The reaction O-H* + SiH3(NsBu2) → O-SiH3* + HNsBu2 (first ligand exchange; NsBu2 = di-sec-butylamido) on amorphous SiO2 with 4.1 OH per nm² (1.45 nm² cell) was studied in r²SCAN+rVV10 (remark: one patch of a glass that a learned potential made), where its length of the new Si-O bond in the product equals 1.66 Å.
The etch step (*N)2Si(OH)2 + H2O(g) + H2O(g) → (*N)Si(OH)3 + *NH + H2O(g) (H2O breaking the Si-N back bond, with a second H2O as the proton's relay; once the site has reacted with 1 H2O) on a-Si3N4 surface at coverages of 4.3 nm⁻² for NH2 and 4.3 nm⁻² for NH (at the Si that starts bonded to O at 1.63, O at 1.66, N at 1.75 and N at 1.79 Å, whose 1.75 Å bond breaks, 1.16 nm² cell) was studied in r²SCAN+rVV10 (remark: its edge-sharing tetrahedra may be unusually reactive; one patch of a glass that a learned potential made; one site of one small amorphous model; the surface is metastable, as it has a lower form), where its length of the new Si-O bond in the product equals 1.68 Å and its length of the new N-H bond in the product equals 1.02 Å.
Within r²SCAN+rVV10, the reaction O-H* + Si2Cl6 → O-Si(SiCl3)Cl2* + HCl (first ligand exchange; SiCl3 = trichlorosilyl) on OH-terminated amorphous HfO2 (6.7 OH nm⁻²) (1.19 nm² cell) (remark: one patch of a glass that a learned potential made; other bonds change too) is found to have a length of the new Si-O bond in the product of 1.58 Å.